{"compound": "kesterite-type Cu₂ZnGeTe₄", "system": "-0.8% biaxial strain in the (001) plane", "method": "MACE-MPA-0 (machine-learned potential)", "energy relative to the unstrained cell [meV/atom]": 0.555, "mean in-plane stress, positive in tension [GPa]": -0.393}
{"compound": "Mg2CdIn2SiO8", "space_group": "Cm", "system": "+0.8% biaxial strain in the (001) plane", "method": "r2SCAN", "energy relative to the unstrained cell [meV/atom]": 0.991, "mean in-plane stress, positive in tension [GPa]": 1.824}
{"compound": "monteponite (CdO)", "system": "+1.6% uniaxial strain along [110]", "method": "PET-OMat-S (machine-learned potential)", "energy relative to the unstrained cell [meV/atom]": 1.215, "uniaxial stress, positive in tension [GPa]": 1.786}
{"compound": "CuZn₃Sn₂ intermetallic", "space_group": "Pmm2", "system": "+1% biaxial strain in the (100) plane", "method": "SevenNet-0 (machine-learned potential)", "energy relative to the unstrained cell [meV/atom]": 0.498, "mean in-plane stress, positive in tension [GPa]": 0.417}
{"compound": "WMoS2Se2", "space_group": "Pm", "system": "+1% biaxial strain in the (001) plane", "method": "r2SCAN+D3(BJ)", "energy relative to the unstrained cell [meV/atom]": 2.931, "mean in-plane stress, positive in tension [GPa]": 2.536}
{"compound": "FePtPd₃Ni₃ intermetallic", "space_group": "P-4m2", "system": "+0.75% shear strain between [001] and [100]", "method": "SevenNet-0 (machine-learned potential)", "energy relative to the unstrained cell [meV/atom]": 0.162, "shear stress [GPa]": 0.513}
{"compound": "Ti₅NbC₃N₃", "space_group": "Cm", "system": "-0.8% uniaxial strain along [100]", "method": "PET-OMat-S (machine-learned potential)", "energy relative to the unstrained cell [meV/atom]": 0.768, "uniaxial stress, positive in tension [GPa]": -3.025}
{"compound": "ordered Mg₀.₅Zn₀.₅O", "space_group": "P-4m2", "system": "-2% biaxial strain in the (001) plane", "method": "PBE", "energy relative to the unstrained cell [meV/atom]": 3.411, "mean in-plane stress, positive in tension [GPa]": -2.215}
{"compound": "Al3V3N8", "space_group": "R-3m", "system": "-3% biaxial strain in the (0001) plane", "method": "PET-MAD-S 1.6+D3(BJ) (machine-learned potential)", "energy relative to the unstrained cell [meV/atom]": 23.88, "mean in-plane stress, positive in tension [GPa]": -13.84}
{"compound": "ordered HgSe₀.₈Te₀.₂", "space_group": "I-4m2", "system": "+1% uniaxial strain along [100]", "method": "optB88-vdW", "energy relative to the unstrained cell [meV/atom]": 0.303, "uniaxial stress, positive in tension [GPa]": 0.305}
{"compound": "LaGaAs (lanthanum gallium arsenide)", "space_group": "I-4m2", "system": "-3% biaxial strain in the (100) plane, other dimensions held", "method": "PET-OMat-S (machine-learned potential)", "energy relative to the unstrained cell [meV/atom]": 20.61, "mean in-plane stress, positive in tension [GPa]": -4.799}
{"compound": "ordered In₀.₅Ga₀.₅P₀.₅As₀.₅", "space_group": "P3m1", "system": "+5.4% shear strain between [1-100] and [11-20]", "method": "GFN1-xTB (tight binding)", "energy relative to the unstrained cell [meV/atom]": 6.069, "shear stress [GPa]": 1.488}
{"compound": "MnFe2Pt4Ni5", "space_group": "P4mm", "system": "+1.5% uniaxial strain along [001]", "method": "PET-OMat-S (machine-learned potential)", "energy relative to the unstrained cell [meV/atom]": 1.348, "uniaxial stress, positive in tension [GPa]": 2.366}
{"compound": "ordered In₀.₂Ga₀.₄Al₀.₄Sb", "space_group": "R3m", "system": "+5.4% shear strain between [11-20] and [1-100]", "method": "PET-OMat-S (machine-learned potential)", "energy relative to the unstrained cell [meV/atom]": 7.712, "shear stress [GPa]": 1.464}
{"compound": "FeSi-type RuSi", "system": "-1.5% uniaxial strain along [111]", "method": "PBE", "energy relative to the unstrained cell [meV/atom]": 3.226, "uniaxial stress, positive in tension [GPa]": -5.147}
{"compound": "ScHf₂Nb intermetallic", "space_group": "Pmm2", "system": "-0.75% biaxial strain in the (001) plane", "method": "MACE-MPA-0 (machine-learned potential)", "energy relative to the unstrained cell [meV/atom]": 1.226, "mean in-plane stress, positive in tension [GPa]": -1.229}
{"compound": "ordered Sn₀.₅Si₀.₅O₂", "space_group": "P2₁", "system": "+1% biaxial strain in the (010) plane, other dimensions held", "method": "SevenNet-l3i5+D3(BJ) (machine-learned potential)", "energy relative to the unstrained cell [meV/atom]": 0.552, "mean in-plane stress, positive in tension [GPa]": 0.595}
{"compound": "MnAl intermetallic", "space_group": "Pm-3m", "system": "+4.5% shear strain between [110] and [001]", "method": "PET-OMat-S (machine-learned potential)", "energy relative to the unstrained cell [meV/atom]": 9.396, "shear stress [GPa]": 5.319}
{"compound": "Hf₂ZrNbO₈ (hafnium zirconium niobium oxide)", "space_group": "Pmm2", "system": "+2.4% uniaxial strain along [001]", "method": "MACE-MPA-0 (machine-learned potential)", "energy relative to the unstrained cell [meV/atom]": 5.328, "uniaxial stress, positive in tension [GPa]": 5.993}
{"compound": "ordered Zr₀.₅Hf₀.₅GeSi", "space_group": "C2", "system": "-2.25% uniaxial strain along [001], other dimensions held", "method": "PET-MAD-S 1.6 (machine-learned potential)", "energy relative to the unstrained cell [meV/atom]": 7.307, "uniaxial stress, positive in tension [GPa]": -6.304}
{"compound": "ordered Si₀.₅Ge₀.₅", "space_group": "Cm", "system": "+3.6% biaxial strain in the (001) plane, other dimensions held", "method": "PBEsol", "remark": "doubtful", "energy relative to the unstrained cell [meV/atom]": 31.63}
{"compound": "Sn₃S₂Se", "space_group": "P-3m1", "system": "-0.5% uniaxial strain along [11-20]", "method": "PBEsol", "energy relative to the unstrained cell [meV/atom]": 0.126, "uniaxial stress, positive in tension [GPa]": -0.305}
{"compound": "FeCoB (iron cobalt boride)", "space_group": "Pbcm", "system": "+1.5% uniaxial strain along [001], other dimensions held", "method": "MACE-MPA-0 (machine-learned potential)", "energy relative to the unstrained cell [meV/atom]": 2.288, "uniaxial stress, positive in tension [GPa]": 5.531}
{"compound": "SiO2", "space_group": "I-4m2", "system": "-1.5% biaxial strain in the (100) plane", "method": "PET-OMat-S+D3(BJ) (machine-learned potential)", "energy relative to the unstrained cell [meV/atom]": 3.578, "mean in-plane stress, positive in tension [GPa]": -1.770}
{"compound": "W₂MoSi₆ (tungsten molybdenum silicide)", "space_group": "C2/m", "system": "+1.5% biaxial strain in the (001) plane, other dimensions held", "method": "PET-MAD-S 1.6 (machine-learned potential)", "energy relative to the unstrained cell [meV/atom]": 9.334, "mean in-plane stress, positive in tension [GPa]": 7.182}
{"compound": "alpha-NaAlO₂", "system": "-1% uniaxial strain along [1-100]", "method": "PET-OMat-S (machine-learned potential)", "energy relative to the unstrained cell [meV/atom]": 0.916, "uniaxial stress, positive in tension [GPa]": -2.962}
{"compound": "ordered Hf₀.₄Ti₀.₆N", "space_group": "C2/m", "system": "+2.25% uniaxial strain along [001], other dimensions held", "method": "PET-OMat-S (machine-learned potential)", "energy relative to the unstrained cell [meV/atom]": 6.671, "uniaxial stress, positive in tension [GPa]": 8.803}
{"compound": "ZrSn3S8", "space_group": "R-3m", "system": "-2% uniaxial strain along [0001]", "method": "PET-OMat-S (machine-learned potential)", "energy relative to the unstrained cell [meV/atom]": 2.228, "uniaxial stress, positive in tension [GPa]": -1.476}
{"compound": "Cd2GeSiO6", "space_group": "R3", "system": "+2.4% uniaxial strain along [0001], other dimensions held", "method": "r2SCAN", "energy relative to the unstrained cell [meV/atom]": 4.919, "uniaxial stress, positive in tension [GPa]": 5.924}
{"compound": "ScIn2GaO6", "space_group": "R3", "system": "+1% uniaxial strain along [1-100]", "method": "SevenNet-l3i5+D3(BJ) (machine-learned potential)", "energy relative to the unstrained cell [meV/atom]": 0.684, "uniaxial stress, positive in tension [GPa]": 1.857}
{"compound": "HfZr₂NbO₈ (hafnium zirconium niobium oxide)", "space_group": "Pmm2", "system": "+1.5% uniaxial strain along [100]", "method": "PBEsol", "energy relative to the unstrained cell [meV/atom]": 1.898, "uniaxial stress, positive in tension [GPa]": 3.877}
{"compound": "GaAlN2", "space_group": "P3m1", "system": "+2% uniaxial strain along [0001]", "method": "PBEsol", "energy relative to the unstrained cell [meV/atom]": 4.603, "uniaxial stress, positive in tension [GPa]": 6.915}